First-principles data

[GGA-PBEsol] trigonal Co1 Mn2 in P3̄m1, trigonal (remark: doubtful): ΔEf = 0.04 eV/atom
[GGA-PBEsol] monoclinic K2 Pb1 S1 Se1 in P2₁/m, monoclinic: ΔEf = -0.88 eV/atom
[GGA-PBEsol] monoclinic Al1 Nb4 in C2/m, monoclinic (remark: without LO-TO splitting): ω_max(Γ) = 280 cm^-1
[PET-MAD-S 1.6 (machine-learned potential)] cubic Ge1 Ir1 Ta1 in F4̄3m, cubic: ΔEf = -0.67 eV/atom
[rSCAN] cubic Ga1 Ta1 Ti1 W1 in F4̄3m, cubic: calculated energy band gap = 0.00 eV
[HSE] monoclinic Al1 Ga1 In4 N6 in Pm, monoclinic, +2% [100] uniaxial strain, lateral dimensions fixed: calculated min. direct gap = 1.140 eV, elastic strain energy = 4.775 meV atom⁻¹, σ_uniaxial (tensile > 0) = 5.487 GPa
[r²SCAN] tetragonal Ag1 Co1 Ni1 in I4mm, tetragonal (remark: without LO-TO splitting): ω_max(Γ) = 259 cm^-1
[r²SCAN] inverse Heusler Fe₂CoGa: lowest zone-center optical phonon frequency (negative if imaginary) = 209.4 cm^-1
[PET-MAD-S 1.6 (machine-learned potential)] trigonal Hg1 Mg3 Se8 Zn4 in P3m1, trigonal: V/N = 24.9 Å³ per atom
[r²SCAN] Sc2InYN4 in Cmmm: lowest zone-center optical phonon frequency (negative if imaginary) = 123.2 cm^-1
[GW (G0W0 from HSE06)] monoclinic Ga1 In1 S1 Te2 in Cc, monoclinic: calculated energy band gap = 2.54 eV
[B3LYP+SOC] tetragonal Ag2 Cd1 Se4 Si1 in I4̄2m, tetragonal, +1% uniaxial deformation along [001]: V/N = 27.4 Å³ per atom